the reaction CH3CCH* → CH3CC* + H* on Al/Ni-terminated NiAl(110) precovered with 5.3 Al(CH3) per nm² (0.94 nm² cell) was studied in optB88-vdW//rev-vdW-DF2 (remark: the same calculation in rev-vdW-DF2 missed its lab check on clean surfaces' barriers; the layer rearranges into a higher form than its reference, and a lower one may exist; any barrier to entering the layer is left out), where its energy of the transition state relative to the gas-phase reactant equals 0.05 eV.